Q: What does DFT (r2SCAN) give for Ni3Sc2Zr (Cmmm)?
A: The nearest-neighbour Zr–Ni distance is 2.66 angstrom and the nearest-neighbour Sc–Ni distance is 2.74 angstrom.

Task: estimate the r2SCAN+rVV10 result for Cu2Te3 (C2/m).
Answer: distance between nearest copper atoms 2.36 angstrom and nearest-neighbour Cu–Te distance 2.50 angstrom

Task: estimate the DFT (r2SCAN) result for Al5Ni2 (P63/mmc).
Answer: nearest-neighbour Ni–Al distance 2.35 angstrom

Task: estimate the DFT (r2SCAN) result for Ag3AuSr6 (P21/m).
Answer: distance between nearest silver atoms 2.83 angstrom, nearest-neighbour Ag–Au distance 3.06 angstrom, nearest-neighbour Sr–Ag distance 3.20 angstrom and nearest-neighbour Sr–Au distance 3.23 angstrom

Task: estimate the DFT (r2SCAN) result for titanium oxyfluoride (C2221).
Answer: nearest-neighbour Ti–O distance 1.79 angstrom and nearest-neighbour Ti–F distance 1.89 angstrom

Task: estimate the DFT (r2SCAN) result for Cd4F10Zn (R-3m).
Answer: nearest-neighbour Zn–F distance 2.04 angstrom and nearest-neighbour Cd–F distance 2.26 angstrom

Q: What does DFT (r2SCAN) give for CGeNTi3 (P-3m1)?
A: The nearest-neighbour Ti–C distance is 2.08 angstrom, the nearest-neighbour Ti–N distance is 2.10 angstrom and the nearest-neighbour Ti–Ge distance is 2.71 angstrom.

Q: What does r2SCAN+rVV10 give for Y4SiTe2Se (P2/m)?
A: The nearest-neighbour Y–Si distance is 2.81 angstrom, the nearest-neighbour Y–Se distance is 2.90 angstrom and the nearest-neighbour Y–Te distance is 3.08 angstrom.

Q: What does DFT (r2SCAN) give for Ba2In2Sn (C2/m)?
A: The distance between nearest indium atoms is 2.79 angstrom, the nearest-neighbour In–Sn distance is 2.88 angstrom, the nearest-neighbour Ba–Sn distance is 3.56 angstrom and the nearest-neighbour Ba–In distance is 3.61 angstrom.

Q: What does r2SCAN+rVV10 give for Br3Cs4N2 (C2/c)?
A: The distance between nearest nitrogen atoms is 1.17 angstrom, the nearest-neighbour Cs–N distance is 3.11 angstrom and the nearest-neighbour Cs–Br distance is 3.52 angstrom.

Task: estimate the r2SCAN+rVV10 result for RbIrCl6 (R-3m).
Answer: nearest-neighbour Ir–Cl distance 2.30 angstrom and nearest-neighbour Rb–Cl distance 3.41 angstrom

Q: What does DFT (r2SCAN) give for Sc3HfCo4 (Pmmm)?
A: The nearest-neighbour Hf–Co distance is 2.68 angstrom and the nearest-neighbour Sc–Co distance is 2.70 angstrom.

Task: estimate the r2SCAN+U+rVV10 result for Br8FeK6 (I4/mmm).
Answer: nearest-neighbour Fe–Br distance 2.69 angstrom and nearest-neighbour K–Br distance 3.22 angstrom

Q: What does r2SCAN+rVV10 give for Pt3S16Ta4 (C2/m)?
A: The nearest-neighbour Ta–S distance is 2.34 angstrom and the nearest-neighbour Pt–S distance is 2.37 angstrom.

Task: estimate the DFT (r2SCAN) result for GaO3Rh (R-3).
Answer: nearest-neighbour Ga–O distance 1.92 angstrom and nearest-neighbour Rh–O distance 2.04 angstrom

Task: estimate the r2SCAN+rVV10 result for C10H14Cl2MnN2O2 (P-1).
Answer: nearest-neighbour H–O distance 0.98 angstrom, nearest-neighbour H–C distance 1.08 angstrom, nearest-neighbour N–C distance 1.34 angstrom, nearest-neighbour H–Cl distance 2.12 angstrom and nearest-neighbour Mn–O distance 2.20 angstrom

Task: estimate the r2SCAN+rVV10 result for K2OsO2Br4 (I4/mmm).
Answer: nearest-neighbour Os–O distance 1.73 angstrom, nearest-neighbour Os–Br distance 2.56 angstrom and nearest-neighbour K–Br distance 3.37 angstrom

Task: estimate the DFT (r2SCAN) result for Ca5Ga2Mg2 (Cmce).
Answer: distance between nearest gallium atoms 2.47 angstrom, nearest-neighbour Ca–Ga distance 3.15 angstrom and nearest-neighbour Ca–Mg distance 3.41 angstrom

Q: What does r2SCAN+U give for Ba2Ni3O7Y (Pmmm)?
A: The nearest-neighbour Ni–O distance is 1.84 angstrom, the nearest-neighbour Y–O distance is 2.39 angstrom and the nearest-neighbour Ba–O distance is 2.77 angstrom.

Q: What does r2SCAN+rVV10 give for Br5Cs2STa (I4mm)?
A: The nearest-neighbour Ta–S distance is 2.19 angstrom, the nearest-neighbour Ta–Br distance is 2.56 angstrom and the nearest-neighbour Cs–Br distance is 3.71 angstrom.

Q: What does DFT (r2SCAN) give for La11Co4In9 (P2/m)?
A: The nearest-neighbour La–Co distance is 2.86 angstrom, the nearest-neighbour Co–In distance is 2.93 angstrom and the nearest-neighbour La–In distance is 3.33 angstrom.

Task: estimate the r2SCAN+rVV10 result for BiO(NO3) (Pcca).
Answer: nearest-neighbour N–O distance 1.20 angstrom and nearest-neighbour Bi–O distance 2.29 angstrom

Task: estimate the r2SCAN+rVV10 result for As2Cl6Hg (C2/c).
Answer: nearest-neighbour As–Cl distance 2.18 angstrom and distance between nearest mercury atoms 2.78 angstrom

Task: estimate the r2SCAN+rVV10 result for C30H24F8N4O8 (P-1).
Answer: nearest-neighbour H–N distance 1.04 angstrom, nearest-neighbour C–H distance 1.08 angstrom, nearest-neighbour H–O distance 1.12 angstrom, nearest-neighbour C–O distance 1.22 angstrom, nearest-neighbour C–F distance 1.33 angstrom and nearest-neighbour C–N distance 1.34 angstrom

Task: estimate the DFT (r2SCAN) result for Au2Pd5Zn2 (C2/m).
Answer: nearest-neighbour Pd–Zn distance 2.62 angstrom, distance between nearest palladium atoms 2.70 angstrom and nearest-neighbour Pd–Au distance 2.71 angstrom

Q: What does DFT (r2SCAN) give for Cu6GeZn8 (R-3)?
A: The nearest-neighbour Cu–Ge distance is 2.43 angstrom and the nearest-neighbour Cu–Zn distance is 2.44 angstrom.

Task: estimate the DFT (r2SCAN) result for Ni2Si4Zr3 (C2/m).
Answer: nearest-neighbour Ni–Si distance 2.22 angstrom and nearest-neighbour Zr–Si distance 2.73 angstrom

Q: What does DFT (r2SCAN) give for In2Li2Mg2NiRh (P-4m2)?
A: The nearest-neighbour Li–In distance is 2.72 angstrom, the nearest-neighbour Ni–In distance is 2.72 angstrom, the nearest-neighbour Li–Mg distance is 2.75 angstrom and the nearest-neighbour Mg–Rh distance is 2.75 angstrom.

Task: estimate the DFT (r2SCAN) result for Cu2Sn2Sr (C2/m).
Answer: distance between nearest copper atoms 2.57 angstrom, nearest-neighbour Cu–Sn distance 2.61 angstrom and nearest-neighbour Sr–Cu distance 3.20 angstrom

Task: estimate the DFT (r2SCAN) result for Cu2Ni3Zn4 (C2/m).
Answer: nearest-neighbour Ni–Zn distance 2.45 angstrom and nearest-neighbour Cu–Zn distance 2.50 angstrom

Q: What does r2SCAN+U give for CrNaO7V2 (C2)?
A: The nearest-neighbour V–O distance is 1.68 angstrom, the nearest-neighbour Cr–O distance is 1.97 angstrom and the nearest-neighbour Na–O distance is 2.25 angstrom.

Task: estimate the DFT (r2SCAN) result for NiTe2Zr6 (P-62m).
Answer: nearest-neighbour Zr–Ni distance 2.61 angstrom and nearest-neighbour Zr–Te distance 2.99 angstrom